Q: What does r2SCAN+rVV10 give for beta-Ag2HgI4?
A: The modulus of elasticity in shear is 5.4 GPa, the Young modulus is 14.9 GPa, the Poisson coefficient is 0.37, the calculated density is 6.03 g/cc, the bulk modulus B is 19.7 GPa and the universal anisotropic index is 1.5.
Measurements on it find a density of 6.1 g/cm³ (tetragonal).